Crystal & Case & Functional & Remark & Result \\
\hline
HF attack on a SiF₃-OSiH₃ cluster representing SiO₂ with Si–O bond rupture in aqueous medium & plus 4 explicit H2O, etchant conc. 1 M, proceeding associatively & ωB97M-V/SMD//B3LYP-D4 & this method missed its lab check & Gibbs energy of the reactant complex relative to the separated reactants (25 °C) 22.7 kJ/mol; Gibbs energy of the first intermediate relative to the separated reactants (adduct, 25 °C) -5.1 kJ/mol; Gibbs energy of the second transition state relative to the separated reactants (Si-O forms, 25 °C) 12.1 kJ/mol; Gibbs energy of the second intermediate relative to the separated reactants (adduct, 25 °C) 3.5 kJ/mol; Gibbs energy of the third intermediate relative to the separated reactants (adduct, 25 °C) -8.1 kJ/mol; Gibbs energy of the fourth transition state relative to the separated reactants (Si-O breaks, 25 °C) 18.5 kJ/mol \\
oxidation of the Si–Si bond in the silicon cluster model Si(SiH₃)(OH)₂-SiH₃ by HO₂⁻ in aqueous solution & 1 further explicit water, etchant at 1 mol/L, an alternative to the lowest path found, multistep oxidation & ωB97M-V/C-PCM//B3LYP-D4 & this method missed its lab check; with so few waters the barrier may be far off & Gibbs energy barrier at 25 °C (largest rise from the reactants or any minimum reached first) 26.3 kJ/mol \\
six-coordinate site of α-AlF₃(011̄2) & reaction AlI2* + F* + SiI4(g) → AlI3* + SiFI3(g) at a top Al atom (originally bonded to 6 F), surface unit cell of 1.92 nm² & HSE06-D3(BJ)//r²SCAN+rVV10 & not checked against measurements; a state may be metastable & reaction energy of the ligand's uptake 1.44 eV \\
SnSSe (S-Sn-Se from the top) on GaSe in the AbbA AcB stacking & site letters run upward, cations lowercase and anions uppercase, layers constrained to equal in-plane lattice constants & optB86b-vdW & not checked against measurements & electrostatic potential step (vacuum above minus below) -386.7 mV \\